Calculated properties

CsCl-type CoBe
functional: r2SCAN
D$_{calc}$: 6.62 g/cc
energy relative to competing phases: 4 meV per atom
atomization energy per atom: 4.44 eV atom⁻¹
density of states at the Fermi level: 0.85 per eV per atom
measured: density = 6.307 g/cm³ (X-ray density)